Calculated properties

Calculations on a (112̄0) surface slab of ordered In₀.₅Al₀.₅N (about 8 Å thick (on the ordered crystal's own axes), with Sc for the outermost In) with HSE06 yield a calculated band gap of 2.7 eV.